caesium iodate (CsIO3) (Pmn21) was studied in r2SCAN meta-GGA, where its Hill shear modulus equals 14.97 GPa, its E_Hill equals 37.13 GPa, its polycrystalline Poisson's ratio ν (Hill average) equals 0.240, its longitudinal sound speed in the polycrystalline material equals 2.960 km s⁻¹, its polycrystalline transverse sound velocity equals 1.731 km s⁻¹ and its Debye characteristic temperature from elastic data equals 209.0 K. Within r2SCAN meta-GGA, a Nb-for-Mo substitution in molybdenum diphosphide (MoP2) (Cmc21) (1 in 12) is found to have an a of 3.180 angstrom, a unit-cell edge length b of 11.22 angstrom, a lattice parameter c of 5.004 angstrom, an average distance from the dopant site to its 7 nearest neighbors of 2.533 angstrom and a ΔV/V (per-atom volumes) of 0.783 %. Within LDA (VWN), the Mn-Cr-Ir compound MnCrIr6 (P-6m2) is found to have a net spin moment of 0.27 μ_B/atom. the Mg-Nb-Ir compound MgNb2Ir3 (P4/mmm) was studied in rVV10, where its near-Fermi-level density of states (DOS, window half-width ≈ 0.2 eV) equals 0.810 states/eV per atom. A (11-20)-oriented surface of Ni-Cu-Al compound NiCu3Al (R3m) (9.1 Å film) was studied in MS1 (remark: doubtful: it includes the strain energy of another functional's geometry), where its surface energy γ equals 1.40 J/m². Sr2Na4SeS3 (Cm) was studied in SevenNet-0 (machine-learned potential), where its average volume per atom equals 25.9 Å³ per atom. A neutral Ti monovacancy (8-fold site) in Ti-Rh compound Ti5Rh3 (P63/mcm) (32-atom cell) was studied in DFT-LDA, where its near-Fermi-level density of states (DOS, window half-width ≈ 0.4 eV) equals 1.222 states/eV per atom. A (11-20)-oriented surface of rubidium niobium chloride (RbNbCl6) (R-3) (9.4 Å film) was studied in PET-OMAD-S (machine-learned potential), where its surface energy γ equals 0.03 J/m². Within HISS, a nanosheet of iron gallium sulfide (Fe2Ga2S5) (P63/mmc) (1 layer) (remark: not the ground state; doubtful) is found to have an ionisation energy of 5.35 eV. A N-for-O substitution (next to 1 V) in calcium vanadium oxide (CaV2O5) (Pmmn) (1 in 20) was studied in HSE06 hybrid DFT (remark: not the ground state), where its a equals 3.564 angstrom, its unit-cell edge length b equals 11.32 angstrom, its lattice parameter c equals 5.014 angstrom, its avg. dopant–NN distance equals 1.568 angstrom and its ΔV/V (per-atom volumes) equals -0.050 %. Within DFT (PBEsol), a Sc-for-Nb substitution in tantalum niobium silicide (Ta2NbSi2) (P4/mbm) (1 in 6) is found to have a ΔE_sub of -0.34 eV. a (11-20)-oriented NaCuBrI surface (P3m1) (6.5 Å film) was studied in BEEF-vdW, where its electron affinity χ equals 3.08 eV. A neutral O monovacancy (next to 4 Bi) in BaBi4O6Cl2 (I4/mmm) (26-atom cell, from the pure elements) was studied in r2SCAN meta-GGA (remark: doubtful: it includes the strain energy of another functional's geometry), where its defect formation energy equals 3.96 eV. Within HSE06 hybrid DFT, a Mo-for-Cr substitution in scheelite-type strontium chromate(VI) (1 in 4) is found to have a ΔE_sub of -2.17 eV. Within SG4, Na2ScSbSe4 (P2/m) is found to have a compression modulus of 43 GPa. H6AlO4I (C2/c) was studied in DD-r2SCANH, where its calculated maximum gap around the Fermi energy equals 7.213 eV and its calculated energy gap between occupied and unoccupied states equals 7.213 eV. A neutral In monovacancy (site 1 of 4) in In4Ga2P5As (Pm) (24-atom cell, from the pure elements) was studied in DFT (PBEsol), where its defect formation energy equals 3.50 eV. A (10-10)-oriented surface of Mg-Hf-Pt-Zn compound MgHf2Pt4Zn (R-3m) (5.2 Å film) was studied in HSE06 hybrid DFT (remark: doubtful: it includes the strain energy of another functional's geometry), where its surface energy γ equals 1.39 J/m². Within r2SCAN+rVV10, Nb substituting for Mo in W2MoSe2Te4 (P-6m2) (1 in 4) is found to have an a of 3.473 angstrom, a lattice parameter c of 21.36 angstrom, an average distance from the dopant site to its 6 nearest neighbors of 2.600 angstrom and a ΔV/V (per-atom volumes) of 0.443 %. Within DFT (PBEsol), Cd substituting for Zn (next to 2 Cu, 4 Ir and 6 Zn) in Ir2CuZn5 (I4/mmm) (1 in 20) is found to have a near-Fermi-level density of states (DOS, window half-width ≈ 0.4 eV) of 0.347 states/eV per atom. Co2Te2ClBr (Pmm2) was studied in r2SCAN meta-GGA, where its largest local magnetic moment (spin contribution) equals 0.333 μ_B. Within HSEsol+SOC, the Sc-Pt-Ag compound ScPtAg (P4/nmm) is found to have a near-Fermi-level density of states (DOS, window half-width ≈ 0.2 eV) of 0.473 states/eV per atom. Se substituting for As (next to 1 Ca, 3 Y and 2 Zr) in CaY2ZrAs4 (P2/m) (1 in 16) was studied in r2SCAN meta-GGA, where its ΔE_sub equals -1.09 eV. Within WC, the (100) surface of Rb2PBr5 (I4mm) (15.4 Å film) is found to have an ionisation energy of 5.69 eV. A neutral Ni vacancy in ScRuNiSi2 (I-4m2) (25-atom cell, from the pure elements) was studied in DFT (PBEsol), where its defect formation energy equals 2.47 eV. Within r2SCAN meta-GGA, a (110)-oriented surface of magnesium yttrium carbide (Mg2Y6C) (C2/m) (11.4 Å film) (remark: doubtful: it includes the strain energy of another functional's geometry) is found to have a surface energy γ of 1.08 J/m². Bi substituting for Mg in Li2MgBr4 (Cmmm) (1 in 8) was studied in DD-RSH-CAM (remark: doubtful: differences from other cells or methods may come from unequal k-meshes, smearings or other settings), where its largest local magnetic moment (spin contribution) equals 0.448 μ_B. A (100)-oriented surface of Ni-Cu-In compound Ni2CuIn (I4/mmm) (7.7 Å film) was studied in r2SCAN meta-GGA, where its mean nearest-neighbour distance equals 2.506 angstrom, its slab thickness between the outermost nuclei equals 6.276 angstrom and its closest atom–atom distance equals 2.455 angstrom. Pd substituting for Sb in famatinite Cu3SbS4 (I-42m) (1 in 4) was studied in SOGGA11 (remark: doubtful: it includes the strain energy of another functional's geometry), where its ΔE_sub equals 0.17 eV. Within r2SCAN+rVV10+SOC, a neutral Se monovacancy (site 1 of 3) in W3VS5Se3 (Pm) (24-atom cell, from the pure elements) (remark: doubtful: it includes the strain energy of another functional's geometry) is found to have a defect formation energy of 3.13 eV. A (10-10)-oriented surface of Hf-Zr-Ga-Bi compound Hf3Zr3GaBi2 (P-62m) (6.6 Å film) was studied in DFT (PBEsol), where its near-Fermi-level density of states (DOS, window half-width ≈ 0.2 eV) equals 1.204 states/eV per atom. the La-Cu-Al-In compound La3Cu4AlIn3 (R3m) was studied in PET-OMat-S (machine-learned potential), where its Hill shear modulus equals 21.78 GPa, its E_Hill equals 58.98 GPa, its frequency of the highest optical mode at Γ in the computed cell equals 326.7 cm⁻¹, its energy relative to the composition-weighted average of La3Cu4Al4 and La3Cu4In4 in their I-43m forms equals 2.887 meV/atom, its polycrystalline Poisson's ratio ν (Hill average) equals 0.354 and its longitudinal sound speed in the polycrystalline material equals 3.731 km s⁻¹.